First-principles data

- fluorite CaF₂, -0.5% biaxial strain in the (111) plane: r²SCAN directionally averaged hole effective mass (harmonic mean) 1.976 m₀, E(ε) − E(0) 0.290 meV atom⁻¹, average in-plane stress (σ_xx + σ_yy)/2 (tensile > 0) -0.702 GPa